Computed values

| Compound | Space group | Case | Functional | Computed E<sub>gap</sub> [eV] |
|---|---|---|---|---|
| LaScInN<sub>3</sub> | Imm2 | in the unit cell of YScInN<sub>3</sub> | revTPSS | 0.65 |